When an In atom (bonded to 5 O; 3.90 Å from the defect) at an O vacancy (charge +2; the missing O was bonded to 1 In and 2 Ga; nearest metals Ga at 1.9 Å, Ga at 2.0 Å, In at 2.4 Å, Ga at 3.3 Å and Ga at 3.5 Å) in amorphous InGaZnO4 with a low mass density of 4.75 g cm⁻³ is calculated with r²SCAN (remark: such values missed their lab check, which had only other elements; a learned potential made the glass), the ¹¹⁵In NMR quadrupolar coupling parameter C_Q is -185 MHz and the quadrupole asymmetry parameter η is 0.75.